crystal	case	theory	remark	ΔE_ads, reactive, from the gas phase (exothermic < 0) [eV]
SiHCl3 adsorbed on hydroxylated wurtzite ZnO(0001) with 5.6 bridging OH per nm²	coverage 0.92 per nm², reacted: split into SiHCl2 (on O) and Cl (on Zn), 1 Si-Cl bond opened	ωB97M-V//r2SCAN+rVV10	not checked against measurements; the slab has an unscreened polarization field; other products may be lower	-3.31
GaN(10-10) with one NH2 on each top Ga and one H on each top N, with adsorbed CO	coverage 1.01 per nm², reacted: CH2NO (with NH2 from the surface, on Ga)	r2SCAN+rVV10	not checked against measurements; other products may be lower	-0.56